Computed values

formula, symmetry, case, theory, "defect's donor level, below the conduction-band bottom [eV]", "defect's acceptor level, above the valence-band top [eV]", "defect's deepest level, from the nearer band edge [eV]", formation energy of interstitial H⁺ at the valence-band top [eV]
AlBe2AgTe4, I-42m, hydrogen in an interstitial position, "r²SCAN+rVV10, against HSE06's band edges", 1.76, 0.66, 0.66, 1.24